vdW-DF3-opt2 gives a nanosheet of rhombohedral Sb2S2Te (R3m) (1L) (remark: doubtful) an EA of 4.3 eV.

DFT-r2SCAN predicts that the (0001) surface of Mg6Ir2Ag (P-3m1) (8.5 Å film) has an E_vac − EF of 3.3 eV.